Formula & Symmetry & Case & Method & Remark & Result \\
\hline
bare Si(100), with buckled dimers (p(2×2)) & - & C atom (bonded to 3 F and C) of intact adsorbed CF3COOH, coverage 0.85 per nm² & HSE06 ΔSCF on r2SCAN+rVV10 geometries & not checked against measurements; at best metastable, as a reacted form is lower; less sure, as electrons probably drifted into a level that the hole pulls down & C 1s CLS vs. the C site with 3 F and one C as bonded neighbors in gas-phase CF$_3$COOH -2.42 eV \\
amorphous In-Ga-Zn oxide (In:Ga:Zn = 4:2:3) & - & O atom (neighbours Zn at 1.97 Å (which has 4 O), Zn at 1.98 Å (4 O), In at 2.14 Å (5 O), In at 2.22 Å (5 O); 2.64 Å from the defect) at interstitial H (charge 0; as H on metal; nearest metals Zn at 1.7 Å, In at 2.4 Å, Zn at 3.0 Å, In at 3.2 Å and Zn at 3.2 Å) & HSE06 on r2SCAN geometries & a learned potential made the glass; the structure isn't a minimum in HSE06; this form is never the stable one in HSE06 & integrated s spin density within the atom's PAW sphere 0.003 electrons; l = 1 projected spin population in the atom's PAW augmentation sphere 0.060 electrons \\
HN(CH$_3$)$_2$(ads) on Ru(10$\bar{1}$1) & - & - & detailed balance with unit sticking on rev-vdW-DF2 & this method missed its lab check on binding energies & desorption rate constant at 200 °C, log10(k/s⁻¹) 1.7; desorption rate constant at 300 °C, log10(k/s⁻¹) 4.2; desorption rate constant at 400 °C, log10(k/s⁻¹) 6.0 \\
adsorbed Sn cluster of size n = 4 on Ta(110) & - & lowest-lying isomer found, unreacted with the support & r2SCAN+rVV10 & this method missed its lab check & E$_b$ = [n E$_{adatom}$/slab − E$_{cluster}$/slab − (n − 1) E$_{slab}$]/n 0.33 eV; E_(N−1) + E$_1$ − E$_N$ (adsorbed clusters and isolated adatom) 0.61 eV; binding energy per atom relative to free atoms (positive = bound) 4.66 eV; E_2 + E_2 − E$_N$ (adsorbed clusters, N the total number of atoms) 0.67 eV \\
cubic RuAl & Pm$\bar{3}$m & fully relaxed (110)[1$\bar{1}$0] shear deformation & r2SCAN & - & energy increase ΔE relative to the unsheared crystal at 21% shear strain 167.3 meV per atom; energy increase ΔE relative to the unsheared crystal at 23.5% shear strain 206.8 meV per atom; energy increase ΔE relative to the unsheared crystal at 24.5% shear strain 222.6 meV per atom; energy increase ΔE relative to the unsheared crystal at 25.4% shear strain 235.5 meV per atom; energy increase ΔE relative to the unsheared crystal at 26.2% shear strain 247.9 meV per atom; energy increase ΔE relative to the unsheared crystal at 28% shear strain 270.8 meV per atom \\
HfO2/nitrided SiO2 on Si(001) & - & Si dangling bond (backed by three Si) (charge 0; spin moment 1 μB; 0.5 Å into the Si from the Si/SiO2 interface at the channel's lower face; nearest its centre are Si at 0.0 Å, Si at 2.3 Å and Si at 2.3 Å) in a stack & PBEsol on HSE06 geometries & atoms' shifts narrowly missed their lab check; one small model of the interface & initial-state shift in the 2p binding energy of one silicon atom caused by the defect centered 0.0 Å away 0.26 eV; defect-induced Si 2p core-level binding energy shift (initial-state approximation, mean of 2 atoms at 2.3 Å from the defect centre) 0.04 eV; initial-state shift in the 2p binding energy of one silicon atom caused by the defect centered 2.4 Å away 0.08 eV; defect-induced Si 2p core-level binding energy shift (initial-state approximation, mean of 2 atoms at 3.4 Å from the defect centre) 0.03 eV; defect-induced O 1s core-level binding energy shift (initial-state approximation, mean of 2 atoms at 3.4 Å from the defect centre) 0.00 eV; defect-induced O 1s core-level binding energy shift (initial-state approximation, mean of 2 atoms at 3.5 Å from the defect centre) 0.03 eV \\
interstitial F atom at the 3C-SiC(111)/tetragonal WSi$_2$(110) coincidence interface with Si termination on the SiC side & - & 0.71 nm² of interface per solute atom, surface cell ratio 4:9, relative rotation 0.2°, residual SiC strain -1.7% / -2.5% & RPBE & the same calculation in r2SCAN missed its lab check; an idealized interface, with no sites tried inside the SiC; includes a transfer of charge that parted faces wouldn't have & change in Griffith work of interfacial separation per solute atom (Rice-Wang, negative if embrittling), solute on the SiC fracture surface -3.98 eV \\
the gas-phase ion-pair formation e⁻ + CCl2BrI → CCl2Br⁺ + I⁻ + e⁻ & - & - & r2SCAN-D4//ωB97X-D3(BJ) & not checked against measurements & minimum energy thermochemically required for the reaction at 0 K 6.37 eV \\
reaction MoCpCl* → MoCl* + (Cp)* on Mo(110) & - & - & rev-vdW-DF2 & this method missed its lab check & activation energy (E$_a$) relative to the adsorbed reactant state 0.46 eV \\
the gas-phase dissociation SeEtCl⁻ → SeCl + C2H5⁻ & - & - & ωB97M-V//ωB97X-D3(BJ) & not checked against measurements & D(0 K) 4.27 eV \\
methylated amorphous SiO$_2$ with 2.8 × 10¹⁴ Si-CH$_3$/cm² and 1.4 × 10¹⁴ OH/cm² (SiOCH model) & - & reaction [C4H9O3P]H* + RuCp2 → [C4H9O3P]Ru(C5H5)* + CpH (RuCp2 = bis(cyclopentadienyl)ruthenium) at a full inhibitor layer of butylphosphonic acid (bound by BuPO3H2 + OH* → PC4H10O3* + H2O; 0.7 per nm²), 1.45 nm² supercell, gas pressure 10 Pa & transition-state theory on ωB97M-V//r2SCAN+rVV10 & not checked against measurements; one patch of a glass that a learned potential made; the slab may have a lower form; with estimated vibrations & Arrhenius parameter E$_a$ for the rate constant from the adsorbed state at 250 °C 2.55 eV; lg(k/s⁻¹) for the reaction starting from the adsorbed state, 250 °C -12.5; log10 of the backward rate constant (s⁻¹) at 250 °C 4.3; E$_a$ for desorption of the gaseous product (Arrhenius, 250 °C) 0.90 eV; 250 °C desorption rate constant of the gaseous product, as log10(k/s⁻¹) 9.9; log10 of the reactive uptake coefficient at 250 °C -22.0 \\
pyridine adsorbed on fluorinated bixbyite Y2O3(111), with 3.1 bridging F per nm² & - & 0.52 intact molecules per nm² & r2SCAN+rVV10 & - & length of the shortest adsorbate-to-surface N-Y bond 2.66 Å \\
the reaction SiBrN(CH3)2* → N(CH3)2* + SiBr* on Si-terminated C54-TiSi2(111) & - & - & r2SCAN+rVV10//rev-vdW-DF2 & the same calculation in rev-vdW-DF2 missed its lab check & activation energy (E$_a$) relative to the adsorbed reactant state 0.61 eV \\
clean (010) face of orthorhombic NiSi (Pnma, shortest axis b) & - & surface Ni atom (bonded to 4 Si, and to 2 C of the adsorbate; 0.3 Å above the adsorbate-free surface's top heavy atom) beside intact adsorbed thiophene, areal coverage of 0.89 per square nanometer & PBEsol ΔSCF on r2SCAN+rVV10 geometries & its lab check passed, but had no case like this; the thin slab distorts; the surface is metastable, as it has a lower form & E$_B$(Ni 2p3/2) − E$_B$(substrate Ni 2p3/2) -0.48 eV \\
the gas-phase dissociative ionization e⁻ + ZrCl3(dmp) → ZrCl2(dmp) + Cl⁺ + 2 e⁻ & - & dmp: 3-dimethylaminopropyl & PBE0-D3(BJ)//ωB97X-D3(BJ) & not checked against measurements & minimum energy thermochemically required for the reaction at 0 K 17.82 eV \\
A-La$_2$O$_3$ & - & Mn-for-La substitution, lowest formation energy configuration for each q & HSE06 & not checked against measurements & (2+/0) transition level above the valence band 1.46 eV; pressure coefficient of the energy separation from the VBM up to the (+2/0) level -28 meV/GPa; d[E$_C$ − ε(+2/0)]/dP 33 meV/GPa \\